DFT results

* Cl on O's site in amorphous InGaZnO4 (cooled at 270 K/ps), at an O site originally bonded to Ga at 1.83 Å, Zn at 2.02 Å, In at 2.14 Å, In at 2.21 Å: HSE (remark: a learned potential made the glass; not checked against measurements; one site in one model) reaction energy of filling the O vacancy (negative if favourable) (from ½Cl2, charge 0 when empty and +1 when filled, Fermi level at the conduction band minimum) -0.99 eV, reaction energy of filling the O vacancy (negative if favourable) (from ½Cl2, charge +2 when empty and +1 when filled, Fermi level at the conduction band minimum) -1.38 eV
* an isolated pair of neutral Zn and Pd atoms, lowest electronic state found, classical scattering by the repulsive part of the potential, Zn striking Pd at rest, by laboratory energy: scalar-relativistic r2SCAN (remark: not checked against measurements) nuclear stopping cross section (at 161 eV) 323 eV Å², nuclear stopping cross section (at 484 eV) 612 eV Å², nuclear stopping cross section (at 1614 eV) 1110 eV Å², nuclear stopping cross section (at 4843 eV) 1810 eV Å²